ordered ferroelectric Hf0.5Zr0.5O2, Ti_{i} migration, +2 charge state, unpaired electrons: 2 / r²SCAN (remark: r2SCAN's barrier changed by +0.37 eV from the smaller supercell to the larger, so it may not be converged in the cell's size; If the spin changes on the way, to 0 unpaired electrons, the barrier in r2SCAN could be as low as 2.49 eV; If the spin changes on the way, to 0 unpaired electrons, the barrier in HSE06 could be as low as 2.69 eV) / migration barrier along [1 0 0]: 2.76 eV / upper bound on the migration barrier in the (0 1 0) plane: 3.00 eV / upper limit on E_mig for 3D diffusion: 3.30 eV
rocksalt potassium hydride, vacancy-mediated potassium self-diffusion, -1 charge state / CCSD(T) embedded in RPA+ / E_m (shortest jump, 4.00 Å): 0.51 eV
zincblende gallium antimonide, Mn_{i} migration, +2 charge state, unpaired electrons: 5 / RPA+ on r²SCAN's orbitals / migration energy for three-dimensional diffusion: 0.45 eV
pyrite-type PbO2 (Pa-3), O migration by the vacancy mechanism, path: the easiest / r²SCAN on a learned potential's paths / migration energy barrier: 0.35 eV
bixbyite scandia, Zr_{i} migration, +4 charge state / HSE06 / migration barrier in all three dimensions: 2.71 eV
BeO, F migration by the interstitial mechanism, wurtzite, charge -1 / RPA+ on HSE06's orbitals (remark: this method missed its lab check) / migration barrier in the (0 0 1) plane: 0.60 eV
SiGe, Cu migration by the interstitial mechanism, ordered zinc-blende, charge 0, unpaired electrons: 1 / RPA+ on HSE06's orbitals (remark: At the lowest form or the saddle a carrier is only weakly bound, and spreads over much of the supercell; The lowest form's or the saddle's largest moves, in the smaller cell and then in HSE06, add up to over 0.8 Å, so HSE06's value is less sure; HSE06's gap at that k-point is only 0.32 eV in one structure, and the RPA is unsure at small gaps; The program warned of gap_may_close and lost_moment) / migration energy for three-dimensional diffusion: 0.34 eV
zincblende boron nitride, Sb_{i} migration, -1 charge state / r²SCAN / migration barrier in all three dimensions: 5.57 eV
calcium borohydride borate (#36), vacancy-mediated calcium self-diffusion, ion charge: 2, path: the easiest / r²SCAN on a learned potential's paths / migration energy barrier: 1.43 eV
half-Heusler ScPdSb, vacancy-mediated scandium self-diffusion, path: the easiest / r²SCAN on a learned potential's paths / migration energy barrier: 2.12 eV
Sr2CoSbO6 (#12), vacancy-mediated oxygen self-diffusion, ion charge: -2, path: the easiest / HSE06 on a learned potential's paths / migration energy barrier: 0.79 eV
Os4Al13 (#12), vacancy-mediated aluminum self-diffusion, path: the easiest / r²SCAN on a learned potential's paths / migration energy barrier: 0.30 eV
fluorite-type cobalt disilicide, titanium–vacancy pair moving on the cobalt sublattice / r²SCAN / migration barrier in all three dimensions: 3.00 eV / highest transition state energy for dopant hopping: 2.32 eV
β-gallium(III) oxide, P_{i} migration, +5 charge state / RPA+ on r²SCAN's orbitals (remark: In r2SCAN a form with the displaced host atom further from the guest, or the host further rearranged, lies up to 0.2 eV below the lowest compact form; this method missed its lab check) / migration barrier along [0 1 0]: 2.38 eV
monoclinic zirconium dioxide, Mo_{i} migration, +2 charge state, unpaired electrons: 2 / RPA+ on HSE06's orbitals (remark: In HSE06 the form with 0 unpaired electrons is 0.13 eV lower, and its own barrier is 3.35 eV; this method missed its lab check) / migration barrier along [1 0 1]: 2.74 eV
Al2O3 (C2/m), Ge migration by the interstitial mechanism, θ-phase, charge 0 / HSE06 / migration barrier along [0 1 0]: 0.42 eV
KCl, K migration by the vacancy mechanism, rock-salt, charge -1 / RPA+ on HSE06's orbitals / E_m (shortest jump, 4.45 Å): 0.71 eV
HfSiO4, Cu migration by the interstitial mechanism, zircon-type, charge +1 / RPA+ on HSE06's orbitals (remark: this method missed its lab check) / migration barrier along [0 0 1]: 0.05 eV
diamond-cubic germanium, O_{i} migration, neutral / RPA+ on r²SCAN's orbitals (remark: At the highest saddle the closed shell isn't the lowest electronic state; r2SCAN's gap at that k-point is only 0.30 eV in one structure, and the RPA is unsure at small gaps) / migration energy for three-dimensional diffusion: 2.11 eV
rutile tin dioxide, F_{i} migration, +1 charge state / RPA+ on r²SCAN's orbitals (remark: this method missed its lab check) / migration barrier along [1 1 0]: 1.72 eV
rocksalt sodium hydride, vacancy-mediated sodium self-diffusion, -1 charge state / r²SCAN / E_m (shortest jump, 3.39 Å): 0.48 eV
Si (Fd-3m), Al migration by the vacancy mechanism, diamond-cubic, on Si's site, paired with a vacancy of Si, charge -1 / r²SCAN (remark: In r2SCAN, at the lowest form, the triplet lies only +0.06 eV from the closed shell before it relaxes, and it has a path only in the smaller cell) / migration barrier in all three dimensions: 1.56 eV
zincblende zinc selenide, As_{i} migration, -1 charge state / RPA+ on HSE06's orbitals (remark: In r2SCAN, at the highest saddle, a mostly filled level lies 0.18 eV above the host's conduction edge, so with that method's gap the defect may not hold this charge there; this method missed its lab check) / migration energy for three-dimensional diffusion: 0.78 eV
zincblende cadmium telluride, Li_{i} migration, +1 charge state / HSE06 / migration barrier in all three dimensions: 0.30 eV
zincblende boron arsenide, Cr_{i} migration, +1 charge state, unpaired electrons: 5 / HSE06 / migration barrier in all three dimensions: 1.69 eV
β-silicon nitride, O_{i} migration, -2 charge state / RPA+ on r²SCAN's orbitals (remark: this method missed its lab check) / migration barrier along [0 0 1]: 0.52 eV
TaMoN (#129), vacancy-mediated nitrogen self-diffusion, path: the easiest / r²SCAN on a learned potential's paths / migration energy barrier: 3.13 eV
luzonite-type In0.25Ga0.75P (#215), In_{i} migration, ion charge: 3, path: the easiest / r²SCAN on a learned potential's paths / migration energy barrier: 0.85 eV
CsErS2 (P63/mmc), S migration by the vacancy mechanism, charge: -2, path: the easiest / r²SCAN+rVV10 on a learned potential's paths / migration energy barrier: 1.35 eV
ordered Cd0.25Zn0.75Te (#215), vacancy-mediated zinc self-diffusion, ion charge: 2, path: the easiest / r²SCAN+rVV10 on a learned potential's paths / migration energy barrier: 1.28 eV
rhombohedral lithium tantalate, interstitial vanadium diffusion, +5 charge state / HSE06 (remark: The lowest form's or the saddle's largest moves, in the smaller cell and then in HSE06, add up to over 0.8 Å, so HSE06's value is less sure) / migration barrier in all three dimensions: 3.15 eV
bcc tungsten, zirconium–vacancy pair moving on the tungsten sublattice / r²SCAN / migration barrier in all three dimensions: 1.94 eV / highest transition state energy for dopant hopping: 0.93 eV / E_a for diffusion: 5.36 eV / vacancy formation energy: 3.67 eV / dopant–vacancy binding energy (positive for a bound pair): 0.26 eV; vs experiment: W (Im-3m): activation energy of diffusion = 3.3 eV (for Zr)